First-principles data

At the vdW-DF2 level, CdCl2-type NiI2 (R-3m) (remark: not the ground state) shows a computed Eg of 0.4 eV. When it is measured, the band gap is 1.7 eV (charge-transfer gap).
At the GW (G0W0 from PBE) level, hexagonal YBe2N2Cl (#187) shows a computed Eg of 2.6 eV.